CaF2(111) facet, reaction Ca(CH3)* + F* + Al(CH3)3(g) → Ca(CH3)2* + AlF(CH3)2(g) at a top Ca atom (originally bonded to 7 F), 1.52 nm² cell; rev-vdW-DF2//r2SCAN+rVV10 (remark: not checked against measurements); reaction energy of the ligand's uptake 1.05 eV
LaF3(0001) facet, reaction La(CH3)* + F* + Al(CH3)3(g) → La(CH3)2* + AlF(CH3)2(g) at a top La atom (originally bonded to 9 F), 1.33 nm² cell; RPBE//r2SCAN+rVV10 (remark: not checked against measurements); reaction energy of the ligand's uptake 1.08 eV
fluorinated β-Ga2O3(010) with 11.6×10¹⁴ F/cm², reaction Ga(hfac)2* + F* + Hhfac(g) → Ga(hfac)3* + HF(g) at a top Ga atom (originally bonded to 3 F and 2 O), 1.37 nm² cell; r2SCAN+rVV10 (remark: not checked against measurements; a state may be metastable; crowded by its periodic images; the surface is metastable, as it has a lower form); reaction energy of the ligand's uptake 0.74 eV
ZrF4(100) in the β phase, reaction Zr* + F* + Hhfac(g) → Zr(hfac)* + HF(g) at a top Zr atom (originally bonded to 6 F), 1.54 nm² cell; HSE06-D3(BJ)//r2SCAN+rVV10 (remark: not checked against measurements); reaction energy of the ligand's uptake -0.58 eV
non-crystalline HfOF2, reaction HfBr* + F* + SiBr4(g) → HfBr2* + SiFBr3(g) at a top Hf atom (originally bonded to 6 F), 1.39 nm² cell; ωB97M-V//r2SCAN+rVV10 (remark: not checked against measurements; one site of one small amorphous model); reaction energy of the ligand's uptake -0.46 eV
InF3(01-12) facet, reaction In(OCH3)2* + F* + Si(CH3)3(OCH3)(g) → In(OCH3)3* + SiF(CH3)3(g) at a top In atom (originally bonded to 6 F), 1.17 nm² cell; HSE06-D3(BJ)//r2SCAN+rVV10 (remark: not checked against measurements); reaction energy of the ligand's uptake -0.22 eV
non-crystalline HfO2 with 6.7 F atoms per square nanometre, reaction Hf(NMe2)3* + F* + HNMe2(g) → Hf(NMe2)4* + HF(g) at a top Hf atom (originally bonded to 5 F and 1 O), 1.19 nm² cell; ωB97M-V//r2SCAN+rVV10 (remark: not checked against measurements; a state may be metastable; one patch of a glass that a learned potential made; the surface is metastable, as it has a lower form); reaction energy of the ligand's uptake 2.35 eV
α-phase AlF3(11-20), reaction Al* + CO(g) → Al(CO)* at a top Al atom (originally bonded to 5 F), 1.39 nm² cell; RPBE//r2SCAN+rVV10 (remark: not checked against measurements); reaction energy of the ligand's uptake -0.39 eV